First-principles data

[DFT (PBEsol)] cubic SrTiO3 in Pm-3m (remark: doubtful): hole effective mass m_h* harmonically averaged over directions = 1.123 m₀
[DFT (PBE)] monoclinic Ge2Bi2Te5 in #8, +2% biaxial strain in the (100) plane, other dimensions held (remark: doubtful): hole effective mass m_h* harmonically averaged over directions = 0.539 m₀
[DFT (PBEsol)] monoclinic Ga5P2As2Sb in #8, +2% biaxial strain in the (001) plane: hole effective mass m_h* harmonically averaged over directions = 0.087 m₀, E_strain = 6.983 meV/atom, average in-plane normal stress (+ tensile, − compressive) = 2.517 GPa
[DFT (r2SCAN)] monoclinic AlGaHfMoO8 in #8 (remark: doubtful): hole effective mass m_h* harmonically averaged over directions = 6.178 m₀
[DFT (PBEsol)] orthorhombic Ga3PAs2 in #44: hole effective mass m_h* harmonically averaged over directions = 0.131 m₀
[DFT (LDA)] rhombohedral BiCu3S3 in #148 (remark: doubtful): hole effective mass m_h* harmonically averaged over directions = 0.965 m₀
[DFT (r2SCAN)] orthorhombic BaSrZr2O6 in #63, -1.6% biaxial strain in the (001) plane (remark: doubtful): hole effective mass m_h* harmonically averaged over directions = 1.988 m₀
[DFT (PBEsol)] orthorhombic RbYOSe in #25 (remark: doubtful): hole effective mass m_h* harmonically averaged over directions = 0.558 m₀
[PBE+D3] hexagonal LiI (lithium iodide) in #186, -0.75% biaxial strain in the (0001) plane: hole effective mass m_h* harmonically averaged over directions = 0.911 m₀
[DFT (PBE)] monoclinic MgCdZn2Te4 in #6: hole effective mass m_h* harmonically averaged over directions = 0.222 m₀
[revTPSS] cubic PbSnO3 (lead metastannate) in #221, on the lattice of PbTiO3: hole effective mass m_h* harmonically averaged over directions = 0.594 m₀
[GLLB-SC] GaSe (gallium selenide), two-dimensional crystal: hole effective mass m_h* harmonically averaged over directions = 0.483 m₀